Computed values

initially bare TiO2-terminated tetragonal SrTiO3(001) surface with 2 F in place of each of 2.5 O per nm², removal of one surface atom as TiF4(g), 1.21 nm² slab cell
functional: RPBE//r2SCAN+rVV10
remark: not checked against measurements; an upper bound
removal energy at the easiest site found, with any ligands taken from the surface: 3.23 eV

rearranged form of bare C54-TiSi2(001), after adsorbing 5.1 O per nm², removal of one surface atom as SiO(g), 1.57 nm² slab cell
functional: RPBE//r2SCAN+rVV10
remark: not checked against measurements; a rebuilt layer, which a real surface needn't reach; an upper bound
removal energy at the easiest site found, with any ligands taken from the surface: 3.20 eV

initially bare Ag(100), after adsorbing 18.1 O per nm², removal of one surface atom as AgO(g), 1.33 nm² cell
functional: rev-vdW-DF2//r2SCAN+rVV10
remark: not checked against measurements; a rebuilt layer, which a real surface needn't reach; an upper bound; the slab may be too thin
removal energy at the easiest site found, with any ligands taken from the surface: 3.93 eV

initially bare Si0.5Ge0.5(100), with buckled dimers (p(2×2)), after adsorbing 13.1 O per nm², removal of one surface atom as GeO(g), 1.23 nm² cell
functional: r2SCAN+rVV10
remark: not checked against measurements; a rebuilt layer, which a real surface needn't reach; an upper bound; one random arrangement of the alloy
removal energy at the easiest site found, with any ligands taken from the surface: 5.57 eV

(0001) face of α-quartz (SiO2), originally adsorbate-free and capped by Si-O-Si bridges, with 2.8 × 10¹⁴ O atoms/cm² each replaced by 2 Cl, removal of one surface atom as SiCl4(g), 1.44 nm² slab cell
functional: HSE06//r2SCAN+rVV10
remark: not checked against measurements; a rebuilt layer, which a real surface needn't reach; an upper bound
removal energy at the easiest site found, with any ligands taken from the surface: 8.38 eV

Br-substituted H/4H-SiC(0001) (one H atop each outermost Si, 9.2 H per nm² replaced), removal of one surface atom as SiBr(g), 0.98 nm² slab cell
functional: rev-vdW-DF2//r2SCAN+rVV10
remark: not checked against measurements; a rebuilt layer, which a real surface needn't reach; an upper bound; on the hexagonally stacked one of this polytype's two terraces
removal energy at the easiest site found, with any ligands taken from the surface: 6.63 eV

F-exchanged Ge(111):H (one H per top Ge atom) with 7.2 H per nm² converted to F, removal of one surface atom as GeF(g), 1.25 nm² slab cell
functional: rev-vdW-DF2//r2SCAN+rVV10
remark: not checked against measurements; an upper bound
removal energy at the easiest site found, with any ligands taken from the surface: 3.28 eV

Cl/Si(111), coverage 3.9 Cl nm⁻², adsorbed on the clean 2×2 adatom/rest-atom reconstruction, removal of one surface atom as SiCl2(g), 1.53 nm² slab cell
functional: r2SCAN+rVV10
remark: not checked against measurements; an upper bound
removal energy at the easiest site found, with any ligands taken from the surface: 4.12 eV

H-covered Co(0001) at a coverage of 14.3 H atoms/nm², starting from the clean surface, removal of one surface atom as Co(g), 0.63 nm² slab cell
functional: RPBE//r2SCAN+rVV10
remark: not checked against measurements; an upper bound
removal energy at the easiest site found, with any ligands taken from the surface: 5.55 eV

rearranged form of bare monoclinic ZrO2(001), after adsorbing 5.6 HF per nm², removal of one surface atom as ZrF4(g), 1.07 nm² cell
functional: HSE06//r2SCAN+rVV10
remark: not checked against measurements; a rebuilt layer, which a real surface needn't reach; an upper bound
removal energy at the easiest site found, with any ligands taken from the surface: 3.85 eV

In0.5Ga0.5As(110) slab, initially bare, with Cl surface coverage of 4.1 atoms per square nanometre, removal of one surface atom as AsCl3(g), 1.46 nm² slab cell
functional: rev-vdW-DF2//r2SCAN+rVV10
remark: not checked against measurements; a rebuilt layer, which a real surface needn't reach; an upper bound; the alloy is an ordered stand-in
removal energy at the easiest site found, with any ligands taken from the surface: 2.72 eV

initially bare cubic TaN(100), after replacing 7.8 N per nm² by 3 F each, removal of one surface atom as Ta(g), 0.77 nm² cell
functional: RPBE//r2SCAN+rVV10
remark: not checked against measurements; a rebuilt layer, which a real surface needn't reach; an upper bound; r2SCAN+rVV10's magnetism here may be an artefact; the slab may be too thin; the starting surface has a lower form
removal energy at the easiest site found, with any ligands taken from the surface: 9.34 eV

CoSi2(111) (Si/Co/Si trilayer termination) + 16.4 Cl/nm² (adsorbed on the bare surface), removal of one surface atom as SiCl4(g), 1.10 nm² slab cell
functional: RPBE//r2SCAN+rVV10
remark: not checked against measurements; a rebuilt layer, which a real surface needn't reach; an upper bound; r2SCAN+rVV10's magnetism here may be an artefact
removal energy at the easiest site found, with any ligands taken from the surface: -3.33 eV

fluorinated m-HfO2 (001) surface, bridging F density 7.6 nm⁻², following replacement of 2.8 O nm⁻² at 2 F per O, removal of one surface atom as HfF4(g), 1.05 nm² slab cell
functional: RPBE//r2SCAN+rVV10
remark: not checked against measurements; a rebuilt layer, which a real surface needn't reach; an upper bound; the starting surface has a lower form
removal energy at the easiest site found, with any ligands taken from the surface: 2.08 eV

initially bare ZrN(100), after adsorbing 9.5 O per nm², removal of one surface atom as Zr(g), 0.84 nm² cell
functional: RPBE//r2SCAN+rVV10
remark: not checked against measurements; a rebuilt layer, which a real surface needn't reach; an upper bound; the slab may be too thin
removal energy at the easiest site found, with any ligands taken from the surface: 9.39 eV

initially bare GaN(10-10), after adsorbing 4.1 Cl per nm², removal of one surface atom as GaCl3(g), 0.99 nm² cell
functional: r2SCAN+rVV10
remark: not checked against measurements; an upper bound
removal energy at the easiest site found, with any ligands taken from the surface: 5.90 eV

I-covered Nb(110) at a coverage of 3.3 I atoms/nm², starting from the clean surface, removal of one surface atom as NbI3(g), 0.92 nm² slab cell
functional: rev-vdW-DF2//r2SCAN+rVV10
remark: not checked against measurements; an upper bound
removal energy at the easiest site found, with any ligands taken from the surface: 9.88 eV

S-covered W(110) at a coverage of 1.2 S atoms/nm², starting from the clean surface, removal of one surface atom as W(g), 0.85 nm² slab cell
functional: RPBE//r2SCAN+rVV10
remark: not checked against measurements; an upper bound
removal energy at the easiest site found, with any ligands taken from the surface: 9.03 eV

initially bare GaAs(110), after adsorbing 13.3 O per nm², removal of one surface atom as GaO(g), 1.35 nm² cell
functional: rev-vdW-DF2//r2SCAN+rVV10
remark: not checked against measurements; a rebuilt layer, which a real surface needn't reach; an upper bound
removal energy at the easiest site found, with any ligands taken from the surface: 4.69 eV

NbN(100) slab, initially bare, with H surface coverage of 7.7 atoms per square nanometre, removal of one surface atom as NbH(g), 0.78 nm² slab cell
functional: rev-vdW-DF2//r2SCAN+rVV10
remark: not checked against measurements; a rebuilt layer, which a real surface needn't reach; an upper bound
removal energy at the easiest site found, with any ligands taken from the surface: 8.98 eV

I-covered Ru(10-10) at a coverage of 8.7 I atoms/nm², starting from the clean surface, removal of one surface atom as RuI4(g), 0.92 nm² slab cell
functional: r2SCAN+rVV10
remark: not checked against measurements; an upper bound; its electronic state is in doubt; r2SCAN+rVV10's magnetism here may be an artefact
removal energy at the easiest site found, with any ligands taken from the surface: 7.68 eV

F-covered Ir(100) at a coverage of 10.2 F atoms/nm², starting from the clean surface, removal of one surface atom as Ir(g), 1.18 nm² slab cell
functional: RPBE//r2SCAN+rVV10
remark: not checked against measurements; an upper bound
removal energy at the easiest site found, with any ligands taken from the surface: 6.09 eV

Cl-covered Ta(110) at a coverage of 9.8 Cl atoms/nm², starting from the clean surface, removal of one surface atom as Ta(g), 0.92 nm² slab cell
functional: rev-vdW-DF2//r2SCAN+rVV10
remark: not checked against measurements; an upper bound
removal energy at the easiest site found, with any ligands taken from the surface: 8.93 eV

surface formed by adsorbing 7.5 HF per nm² on fluorinated rutile GeO2(110) with terminal and bridging F coverages of 5.6 and 5.6 nm⁻², respectively, removal of one surface atom as H2O(g), 1.07 nm² slab cell
functional: rev-vdW-DF2//r2SCAN+rVV10
remark: not checked against measurements; a rebuilt layer, which a real surface needn't reach; an upper bound; sensitive to the slab's thickness
removal energy at the easiest site found, with any ligands taken from the surface: 1.48 eV

O-covered Au(111) at a coverage of 10.3 O atoms/nm², starting from the clean surface, removal of one surface atom as Au(g), 0.87 nm² slab cell
functional: rev-vdW-DF2//r2SCAN+rVV10
remark: not checked against measurements; a rebuilt layer, which a real surface needn't reach; an upper bound
removal energy at the easiest site found, with any ligands taken from the surface: 3.55 eV

HCl/anatase-TiO2(001) (coverage 7.0 nm⁻², clean starting surface), removal of one surface atom as TiCl4(g), 1.28 nm² slab cell
functional: r2SCAN+rVV10
remark: not checked against measurements; a rebuilt layer, which a real surface needn't reach; an upper bound; the starting surface has a lower form
removal energy at the easiest site found, with any ligands taken from the surface: 3.27 eV

(0001)-oriented AlN with OH (θ = 0.75) and H2O (θ = 0.25) preadsorbed on separate top Al atoms, plus HF adsorbed at an areal density of 2.0 × 10¹⁴ cm⁻², removal of one surface atom as NH3(g), 1.00 nm² slab cell
functional: HSE06//r2SCAN+rVV10
remark: not checked against measurements; a rebuilt layer, which a real surface needn't reach; an upper bound; the polar slab has an unscreened field; the starting surface has a lower form
removal energy at the easiest site found, with any ligands taken from the surface: 0.26 eV

diamond(100)-(2×1), with one H on each dimer atom, after replacing 7.9 H per nm² by Cl, removal of one surface atom as CCl(g), 1.01 nm² slab cell
functional: RPBE//r2SCAN+rVV10
remark: not checked against measurements; an upper bound
removal energy at the easiest site found, with any ligands taken from the surface: 7.83 eV

initially bare Rh(111), after adsorbing 1.3 O per nm², removal of one surface atom as Rh(g), 0.75 nm² cell
functional: r2SCAN+rVV10
remark: not checked against measurements; an upper bound; its electronic state is in doubt; r2SCAN+rVV10's magnetism here may be an artefact
removal energy at the easiest site found, with any ligands taken from the surface: 7.33 eV

InP(110) slab, initially bare, with O surface coverage of 0.7 atoms per square nanometre, removal of one surface atom as InO(g), 1.47 nm² slab cell
functional: HSE06//r2SCAN+rVV10
remark: not checked against measurements; an upper bound; this coverage is unstable against its neighbours, or a lower structure was missed
removal energy at the easiest site found, with any ligands taken from the surface: 5.49 eV

reconstruction of the clean β-phase Si3N4 (0001) face, after HF adsorption (6.0 molecules nm⁻²), removal of one surface atom as NH3(g), 1.50 nm² slab cell
functional: RPBE//r2SCAN+rVV10
remark: not checked against measurements; a rebuilt layer, which a real surface needn't reach; an upper bound
removal energy at the easiest site found, with any ligands taken from the surface: 4.43 eV